Within PET-OMAD-S+D3(BJ) (machine-learned potential), an arsenic-for-sulfur substitution (6-fold site) in BaScCuS3 (Cmcm) (1 out of 18) is found to have a ΔE_sub of 2.60 eV.
A cadmium-for-gallium substitution in K2LiGaAs2 (Cmce) (1 out of 4) was studied in PBEsol, where its ΔE_sub equals 0.84 eV.
A cadmium-for-palladium substitution (site 1 of 3) in Pd2Au3Cu (C2/m) (1 out of 12) was studied in HSE06, where its ΔE_sub equals -0.79 eV.
Within SevenNet-0 (machine-learned potential), a palladium-for-ruthenium substitution in RuNi7 (Fm-3m) (1 out of 4) is found to have a ΔE_sub of 0.02 eV.
A sodium-for-silver substitution (site 1 of 3) in Ag2SnSe3 (Fdd2) (1 out of 8) was studied in HSE06 (remark: doubtful: it includes the strain energy of another functional's geometry), where its ΔE_sub equals -1.67 eV.
Within r2SCAN+rVV10, Co substituting for Ru (8-fold site) in Y3NbRu4 (P4/mmm) (1 in 16) is found to have a ΔE_sub of 0.59 eV.
Within r2SCAN, a copper-for-iridium substitution in RuIrNi2Al4 (R-3m) (1 out of 4) is found to have a ΔE_sub of 1.38 eV.
P substituting for O (5-fold site) in MgV2O6 (C2/m) (1 in 36) was studied in LDA (remark: doubtful: it includes the strain energy of another functional's geometry), where its ΔE_sub equals 5.60 eV.
Within PET-MAD-S 1.6 (machine-learned potential), Cd substituting for Zr (6-fold site) in Zr3AlC2 MAX phase (P63/mmc) (1 in 18) is found to have a ΔE_sub of 5.56 eV.
Within r2SCAN+SOC, a titanium-for-scandium substitution (8-fold site) in Sc5Si3 (P63/mcm) (1 out of 30) (remark: doubtful: it includes the strain energy of another functional's geometry) is found to have a ΔE_sub of 0.33 eV.
Within PET-OMAD-S (machine-learned potential), Zn substituting for In (site 2 of 5) in In5AlAs4Sb2 (P3m1) (1 in 15) is found to have a ΔE_sub of 0.37 eV.
Within r2SCAN, a silver-for-zinc substitution in AuCu2Zn (Pmm2) (1 out of 8) is found to have a ΔE_sub of 0.53 eV.
A bromine-for-chlorine substitution (site 1 of 2) in CuGaCl2I2 (P1) (1 out of 12) was studied in r2SCAN+D4 (remark: doubtful: it includes the strain energy of another functional's geometry), where its ΔE_sub equals 0.28 eV.
Within TM, a copper-for-tin substitution in NaCl-type SnSe (1 out of 16) (remark: doubtful: it includes the strain energy of another functional's geometry) is found to have a ΔE_sub of 1.33 eV.
A silicon-for-aluminum substitution (site 1 of 2) in Sc3In2Al3N8 (P2/m) (1 out of 6) was studied in HSE06 (remark: doubtful: it includes the strain energy of another functional's geometry), where its ΔE_sub equals 2.86 eV.
Si substituting for In in CuInTe2 (I-42d) (1 in 8) was studied in r2SCAN+SOC (remark: doubtful: it includes the strain energy of another functional's geometry), where its ΔE_sub equals 2.02 eV.